Calculated properties

Calculations on triclinic In3 O7 Ta1 (P$\bar{1}$, #2) with r2SCAN meta-GGA yield a density of 7.80 g/cc, an energy above the convex hull of competing phases of 99 meV/atom and an atomization energy per atom of 5.36 eV/atom.
Calculations on monoclinic Al1 Ba1 In3 Te7 (Pc, #7) with r²SCAN+rVV10 yield a formation enthalpy of -0.72 eV/atom.